Calculated properties

CrNbS2Se2 (space group P3m1, #156), with the lattice vectors of CrVS2Se2; rev-vdW-DF2 (remark: doubtful); mean distance to the nearest neighbour: 2.413 Å; mean distance from the Nb site to its 6 nearest neighbours: 2.501 Å
Co4NiSi10 (space group C2/m, #12), +1.6% strain along [001], no Poisson relaxation; DFT-PBE; mean distance to the nearest neighbour: 2.324 Å; shortest distance from Si to its first shell of neighbours: 2.312 Å; longest distance from Si to its first shell of neighbours: 2.762 Å
Sn2AsBr (space group Pmn21), +2% biaxial strain in the (010) plane, other dimensions held; rev-vdW-DF2; mean distance to the nearest neighbour: 2.791 Å; shortest distance from Br to its first shell of neighbours: 2.923 Å; longest distance from Br to its first shell of neighbours: 2.923 Å
rutile O2Ti, +1.5% strain along [001], no Poisson relaxation; DFT-PBEsol; mean distance to the nearest neighbour: 1.956 Å; shortest distance from O to its first shell of neighbours: 1.956 Å; longest distance from O to its first shell of neighbours: 1.981 Å
CdGeNa2 (space group F-43m, #216), with the lattice vectors of Na2CdPb; DFT-PBE; mean distance to the nearest neighbour: 3.250 Å; mean distance from the Ge site to its 8 nearest neighbours: 3.250 Å
stannite Cu2HgSnSe4 (space group I-42m), +1.5% shear strain between [100] and [001]; DFT (r2SCAN); mean distance to the nearest neighbour: 2.471 Å; shortest distance from Sn to its first shell of neighbours: 2.585 Å; longest distance from Sn to its first shell of neighbours: 2.590 Å
BiGeInTe4, sheet; DFT (r2SCAN); mean distance to the nearest neighbour: 2.975 Å; height between the outermost atoms: 10.69 Å; lattice constant a: 4.305 Å; mean distance from the In site to its 6 nearest neighbours: 3.037 Å
PbSSeSn, sheet, in-plane ε_xx = ε_yy = +0.75%; DFT (LDA); mean distance to the nearest neighbour: 2.660 Å; height between the outermost atoms: 2.781 Å; shortest distance from S to its first shell of neighbours: 2.635 Å; longest distance from S to its first shell of neighbours: 2.732 Å
Al2AsIn2N3 (space group Pm, #6), +3.38% [100]/[010] shear strain; DFT-PBEsol; mean distance to the nearest neighbour: 2.032 Å; shortest distance from As to its first shell of neighbours: 2.343 Å; longest distance from As to its first shell of neighbours: 2.555 Å
Sn4S5Se3 (space group P3m1), -1.5% biaxial strain in the (0001) plane, other dimensions held; PBE+D3(BJ); mean distance to the nearest neighbour: 2.618 Å; shortest distance from S to its first shell of neighbours: 2.581 Å; longest distance from S to its first shell of neighbours: 2.588 Å
Cd3F8Mg (space group Immm, #71), with the lattice vectors of MgMn3F8; DFT-PBE; mean distance to the nearest neighbour: 2.018 Å; mean distance from the Cd site to its 6 nearest neighbours: 2.175 Å
Ni4GeSi3 (space group Pm), +1.12% shear strain between [001] and [100]; DFT-PBE; mean distance to the nearest neighbour: 2.304 Å; shortest distance from Si to its first shell of neighbours: 2.282 Å; longest distance from Si to its first shell of neighbours: 2.757 Å